Simulation summary

When the reaction HfCl4 → HfCl3* + Cl* (dissociative adsorption) on unpassivated RuO2(110) surface (1.18 nm² slab cell) is calculated with transition-state theory on r2SCAN+rVV10 (remark: this method missed its lab check on barriers; a higher saddle may lie on the way; r2SCAN+rVV10's magnetism here may be an artefact), the log10(k/s⁻¹) from the adsorbed state at 100 °C is 5.8, the log10(k/s⁻¹) from the adsorbed state at 200 °C is 7.4, the log10(k/s⁻¹) from the adsorbed state at 300 °C is 8.4 and the log10(k/s⁻¹) from the adsorbed state at 400 °C is 9.2.
We ran r2SCAN on an In atom (bonded to 5 O and 1 H; to 6 O without the defect; 2.25 Å from the defect) at an O vacancy holding one H (charge -1; as H on metal; the missing O was bonded to 3 In and 1 Ga; nearest metals In at 2.1 Å, In at 2.3 Å, Ga at 2.4 Å, In at 2.6 Å and Ga at 3.7 Å) in InGaZnO4 with an amorphous structure (remark: not checked against measurements; a learned potential made the glass; metals trap two of the electrons, and in HSE06 such forms are almost never as stable as charge +1; without the cell's charged background, about 0.2 eV higher per unit of positive charge; with the core hole its sign may differ) and found that its In 1s binding energy shift in the initial-state approximation, relative to the In mean in the pristine film is 0.14 eV and its defect-induced initial-state shift in the In 1s binding energy of the same atom is 0.12 eV.
We ran rev-vdW-DF2 on SO2 adsorbed on bare NiAl(110) (coverage 1.08 per nm², intact) and found that its shortest bond from adsorbate S to surface Ni is 2.17 Å.
We ran r2SCAN-D4//PBE0-D3(BJ) on the gas-phase reaction Ga(NH2)3 → Ga(NH2)2 + NH2 (remark: not checked against measurements) and found that its BDE at 298 K is 349.3 kJ mol⁻¹.
We ran DD-PBE0 on HSE06 geometries on a V_Si-F_C pair in 4H-silicon carbide (4H polytype, charge -2, spin 1/2, on the hexagonal site of Si and the quasi-cubic site of C, about C1 symmetry, nucleus: Si with 4 C at 1.83 to 1.91 Å, 1.83 Å from the atom with the most spin) and found that its Voronoi atomic spin population ρ is 0.007 electrons.
We ran ωB97M-V//ωB97X-D3(BJ) on the WO2F + F⁺ dissociation channel of isolated WO2F2⁺ (remark: not checked against measurements) and found that its reaction energy for dissociation at 0 K is 11.55 eV.
When butanethiol adsorbed on α-cristobalite SiO2(101) surface with 4.9 Si-H groups per nm² (lateral cell area: 1.63 nm²) is calculated with rev-vdW-DF2//r2SCAN+rVV10 (remark: not checked against measurements), the non-dissociative adsorption energy (negative if bound) is -0.37 eV.
When the removal of one surface atom as SiCl(g) on Si(111) with top-site H termination (one H per top Si atom) and 2.6 Cl per nm² substituted for H (lateral cell area of 1.15 nm²) is calculated with r2SCAN+rVV10 (remark: not checked against measurements; an upper bound), the minimum removal energy over the sites sampled, any ligands coming from the surface is 6.39 eV.
When thermal ALD of Ir on Ir(111) from IrF6, then CH3CH(CH3)OH (doses: 10 Pa for 2 s then 100 Pa for 10 s, with 5 s purges) is calculated with a mean-field microkinetic model on RPBE//rev-vdW-DF2 (worse than guessing on published processes) (remark: this model missed its lab check; no growth of Ir; that may be false, as this functional puts deposition too far uphill), the net Ir deposition per ALD cycle at 100 °C is 0.00 atoms/nm², the net Ir deposition per ALD cycle at 200 °C is 0.00 atoms/nm² and the net Ir deposition per ALD cycle at 300 °C is 0.00 atoms/nm².
When Hf on Ba's site in tetragonal BaTiO3 (P4mm) is calculated with DD-RSH-CAM (remark: the perfect host is probably unstable at 0 K), the distance between Hf and its nearest neighbor O in the +2 charge state is 2.01 Å, the Hf dopant offset from the lattice site at q = +2 is 0.88 Å, the distance between Hf and its nearest neighbor O in the +1 charge state is 2.01 Å and the Hf dopant offset from the lattice site at q = +1 is 0.87 Å.
We ran RPBE//rev-vdW-DF2 on the reaction OH* → H* + O* on Mo(321) and found that its barrier height from the adsorbed reactant to the transition state is 1.02 eV.
When the point defect Ba_Hf in monoclinic hafnium dioxide (P21/c) (total magnetic moment 0 μB for q = 0 and 1 μB for q = -1) is calculated with HISS + one-dimensional multiphonon theory with HSE06 coupling (remark: a lower electronic state was found; one charge is never the lowest (negative U); the carrier changes its orbital on the way; the host also self-traps holes; other routes probably dominate; such values missed their lab check badly, and real capture can be far faster), the hole capture cross-section σ_p at room temperature via direct multiphonon emission, defect charge q = -1 before capture is 3.2e-15 cm².
When Si(OH)2F-OSiH3 dissolved in water (before reaction begins at the bond denoted by the dash) is calculated with ωB97M-V/SMD//B3LYP-D4, the Wiberg bond order between the central Si and the leaving O is 0.75, the net atomic charge of the silicon centre from intrinsic atomic orbitals is 2.03 e, the net atomic charge of the leaving O from IAO population analysis is -1.02 e, the highest occupied molecular orbital (HOMO) energy is -11.373 eV and the ε_LUMO (orbital may be diffuse) is 0.613 eV.
We ran r2SCAN on the substitutional-interstitial Mn-O pair (Mn on the Al site) in Al (aluminum) (Fm-3m) (108-site cell, d_pair = 4.35 Å, 1 host neighbor in common, CN(O–Al) = 4) and found that its μ(Mn) is 3.28 μ_B and its μ(O) is 0.00 μ_B.
We ran r2SCAN on aluminum in fcc copper at the (111)/(-1-15)[1-10] asymmetric tilt boundary (Σ = 9) (solute at its minimum-energy site, area per solute 1.00 nm²) and found that its shortest Al-Cu distance from the solute is 2.53 Å, its Bader charge of solute Al is 1.52 e and its V_Vor(Al solute) is 12.8 Å3.
We ran r2SCAN-D4//PBE0-D3(BJ) on the gas-phase reaction [MoH5]2 → 2 MoH5 (remark: not checked against measurements) and found that its dissociation enthalpy (T = 298 K) is 316.3 kJ mol⁻¹.
We ran PBE0-D3(BJ)//ωB97X-D3(BJ) on the gas-phase dissociative electron attachment e⁻ + Si(OMe)3(OAc) → Si(OMe)2(OAc) + OCH3⁻ (remark: not checked against measurements) and found that its thermochemical reaction threshold ΔE(0 K) is 3.33 eV.
When a freestanding (110)-oriented Hf0.5Zr0.5O2 thin film 12 cation layers thick, cut from the ferroelectric orthorhombic Pca2_1 phase (c-axis polarization, alternating hafnium and zirconium planes, uncovered surfaces) is calculated with r2SCAN on r2SCAN+rVV10 geometries (remark: not checked against measurements), the E_surf (mean of both faces) is 1.7 J/m2, the energy difference E − E_m (m: bulk monoclinic P21/c phase) is 385.7 meV per cation, the bulk energy difference ΔE, parent phase minus monoclinic (P21/c) phase is 55.3 meV per cation and the magnitude of the vacuum-level offset between the two faces is 0.01 eV.
When a free-standing (-111) slab of monoclinic (P21/c) ZrO2 with 5 cation layers (3 HCl adsorbed on each surface per 44 Å² cell) is calculated with r2SCAN+rVV10 (remark: not checked against measurements), the average Bader charge on the cations of cation plane 1, counting inwards from the surface (mean of the two sides) is 2.65 e, the average Bader charge on the cations of cation plane 2, counting inwards from the surface (mean of the two sides) is 2.67 e and the average Bader charge on the cations of cation plane 3, counting inwards from the surface (mean of the two sides) is 2.68 e.
When the α-Al2O3(0001)-supported Bi_3 cluster (bare support) (without surface reaction) is calculated with rev-vdW-DF2 (remark: the same calculation in r2SCAN+rVV10 missed its lab check; the flat form isn't level), the energy of the heaped or upright form less the flat-lying form is 0.85 eV.
We ran HSE06 on the point defect Pt_Al in AlN (aluminum nitride) and found that its distance between Pt and its nearest neighbor N in the -1 charge state is 2.09 Å, its Pt dopant offset from the lattice site at q = -1 is 0.19 Å, its distance between Pt and its nearest neighbor N in the -2 charge state is 2.05 Å, its Pt dopant offset from the lattice site at q = -2 is 0.44 Å, its distance between Pt and its nearest neighbor N in the -3 charge state is 2.09 Å and its Pt dopant offset from the lattice site at q = -3 is 0.56 Å.
We ran RPBE//r2SCAN+rVV10 on the reaction Zn* + 2 Cl* + C2H6(g) → Zn vacancy + ZnCl(C2H5)(g) + HCl(g) at a top Zn atom (originally bonded to 4 Cl) on δ-ZnCl2 cut to expose its (100) plane (lateral cell area of 1.82 nm²) (remark: r2SCAN+rVV10 missed its lab check on which materials etch) and found that its net reaction energy per atom removed is 2.55 eV.
When the gas-phase dissociative electron attachment e⁻ + BCl(OEt) → BCl⁻ + OEt is calculated with r2SCAN-D4//ωB97X-D3(BJ) (remark: not checked against measurements; a structure keeps a stray imaginary mode), the thermochemical reaction threshold ΔE(0 K) is 4.12 eV.
We ran r2SCAN+rVV10//rev-vdW-DF2 on the reaction Ru(CH3)Cp(CO)2(g) + 2 H2(g) → Ru(s) + 3 C2H4(g) + 2 CO(g) (remark: this method missed its lab check, putting depositions too far uphill) and found that its ΔE_elec of reaction is 2.19 eV, its Gibbs free energy of reaction at 200 °C and 1 bar partial pressure of each gas is 0.58 eV, its Gibbs free energy of reaction at 300 °C and 1 bar partial pressure of each gas is 0.22 eV and its Gibbs free energy of reaction at 400 °C and 1 bar partial pressure of each gas is -0.12 eV.
When an O atom (bonded to 3 In; to 3 In and 1 Ga without the defect; 2.80 Å from the defect) at an O vacancy (charge 0; the missing O was bonded to 1 In and 2 Ga; nearest metals Ga at 1.4 Å, In at 1.9 Å, Ga at 2.0 Å, In at 3.5 Å and In at 3.6 Å) in amorphous mixed oxide of indium, gallium and zinc in the atomic proportions 4:1:1 is calculated with LAK on r2SCAN geometries (remark: such values missed their lab check; a learned potential made the glass), the C_Q(¹⁷O) is 2.79 MHz.
We ran HSE06 on Li and Al co-doped wurtzite ZnO (8.33% and 8.33% of cation sites, respectively) (zero external stress, random alloy modelled by one Zn40Li4Al4O48 SQS) (remark: not checked against measurements) and found that its ε_11^S (static, ⊥ c) is 8.25 and its κ_33 (static, fixed strain) is 9.62.
We ran optB88-vdW//r2SCAN+rVV10 on the reaction Ru(chd)(CO)3 → RuC9H8O3(NH2)* (in which the surface's Si-N bond parts, with what it took from the surface in brackets; Ru(chd)(CO)3 = tricarbonyl(1,3-cyclohexadiene)ruthenium) on a-Si3N4 slab terminated by NH2 (4.3 nm⁻²) and NH (4.3 nm⁻²) (lateral cell area: 1.16 nm²) (remark: not checked against measurements; its edge-sharing tetrahedra may be unusually reactive; one patch of a glass that a learned potential made; the slab has a lower form) and found that its reaction energy with the products still adsorbed, referenced to the separated reactants is -0.63 eV.
When the elementary step CH3CH* + * → CH2CH* + H* on NiSi2(111) with Si termination is calculated with rev-vdW-DF2, the TS C···H distance (bond cleavage) is 1.48 Å, the ν‡ (magnitude of the imaginary frequency, fixed slab) is 990 cm^-1, the q_Bader(ads) at the TS is -0.95 e and the zero-point vibrational energy correction to the forward reaction barrier is -0.17 eV.
When the gas-phase dissociative electron attachment e⁻ + SiBr3 → SiBr2 + Br⁻ is calculated with ωB97M-V//ωB97X-D3(BJ) (remark: not checked against measurements), the thermochemical reaction threshold ΔE(0 K) is -1.24 eV.
When t-phase (P42/nmc) HfO2 with Si dopants on 6.25% of cation sites and non-charge-compensating vacancies on 1.56% of O sites (zero external stress, random alloy modelled by one Hf30Si2O63 SQS) is calculated with r2SCAN (remark: not checked against measurements; the tetragonal cell is distorted, and is tetragonal only on average), the pseudocubic lattice parameter, shortest axis is 5.032 Å, the intermediate pseudocubic lattice constant is 5.052 Å and the largest pseudocubic lattice parameter is 5.201 Å.
We ran HSE06 on r2SCAN+rVV10 geometries on a parallel bilayer of WSe2 in AbA BcB stacking (at -2% biaxial strain, sites lettered from the bottom, anions in capitals) (remark: not checked against measurements) and found that its calculated E_g is 1.9 eV.
When monolayer WS2 on a polar monolayer of CuInP2Se6 (2×2 on 1×1 cells, the polar layer strained to fit) is calculated with r2SCAN+rVV10 (remark: not checked against measurements), the biaxial strain in the CuInP2Se6 layer is -1.08 %, the magnitude of the electrostatic potential step across a lone CuInP2Se6 layer on this lattice is 0.376 V and the biaxial strain in the WS2 layer is 0.00 %.